Simulation summary

When a 5-layer stack of InSe in AbbA CaaC BccB CaaC AbbA stacking (sites lettered from the bottom, anions in capitals) is calculated with optB86b-vdW (remark: not checked against measurements), the mean electrostatic potential at layer 2's atoms minus layer 1's (from the bottom) is 28.9 mV, the mean electrostatic potential at layer 3's atoms minus layer 2's (from the bottom) is 11.9 mV, the mean electrostatic potential at layer 4's atoms minus layer 3's (from the bottom) is -11.9 mV and the mean electrostatic potential at layer 5's atoms minus layer 4's (from the bottom) is -29.0 mV.